Computed values

rock-salt scandium mononitride in Fm-3m, point defect La_Sc, 1 of 16 replaced by r2SCAN+D3(BJ)-ATM => calculated maximum gap around the Fermi energy 0.327 eV, calculated energy gap between occupied and unoccupied states 0.327 eV [expt.: undoped ScN (Fm-3m): band gap = 0.9 eV]
CrF5 in Pbcm, Mn substituting for Cr, 1 in 4 by M08-HX => calculated energy gap between occupied and unoccupied states 5.653 eV, total magnetic moment per cell 5 μ_B, largest atomic spin magnetic moment 2.266 μ_B
cubic magnesium zinc cobalt sulfide (MgZnCo4S8) in F-43m by DD-r2SCANH => calculated maximum gap around the Fermi energy 1.685 eV, calculated energy gap between occupied and unoccupied states 1.685 eV
tetragonal intermetallic Ca3Mg2Al in P4/mmm by HSE06 (remark: doubtful: it includes the strain energy of another functional's geometry) => formation enthalpy -0.11 eV/atom
triclinic intermetallic TaW in P-1 by PBEsol => density of states N(E) averaged over approximately E_F ± 0.4 eV 0.695 states/eV per atom
orthorhombic Cu2GeS2Se in Imm2 by HSE06 (remark: doubtful) => calculated energy gap 0.69 eV
orthorhombic intermetallic Ba2MgBi2 in Cmc21 by r2SCAN+SOC => calculated maximum gap around the Fermi energy 0.437 eV, calculated energy gap between occupied and unoccupied states 0.437 eV
orthorhombic ordered Mg0.5Zn0.5S in Pmn21, point defect Cd_Zn, 1 of 16 replaced by r2SCAN+rVV10 => ΔE_sub 0.36 eV
monoclinic beryllium cadmium telluride (BeCd4Te5) in Cm, point defect Se_Te (next to 1 Be), 1 of 15 replaced by HSE06 (remark: doubtful: it includes the strain energy of another functional's geometry) => ΔE_sub -0.38 eV
tetragonal intermetallic CsKIn3 in I4/mmm by LDA+SOC (remark: doubtful: the cell and its end members may not have kept one structure) => E_mix (ref. Cs2In3 and K2In3, both I4/mmm) 14.63 meV/atom
monoclinic Cd5S2Se2Te(010) in Cm, d_slab = 6.4 Å by HSE06 => electron affinity 3.74 eV
CoPdPt7 in Fmm2 by OFR2 => magnetic moment per atom 0.39 μ_B/atom
Rb2MnSe2 in Ibam by BEEF-vdW (remark: not the ground state) => calculated maximum gap around the Fermi energy 1.259 eV, calculated energy gap between occupied and unoccupied states 1.259 eV
tetragonal intermetallic Y2Au2Pb(100) in P42/mnm, d_slab = 4.0 Å by r2SCAN => calculated energy gap 0.00 eV
VW2GeSi5 in Fmm2, (010) surface, 6.8 Å film by HSE06 => work function φ 4.46 eV
triclinic MgZn7Se2Te6 in P1, neutral point defect Te_i, 32 atoms per supercell, pure elements as reference by HSE06 => energy of formation 2.14 eV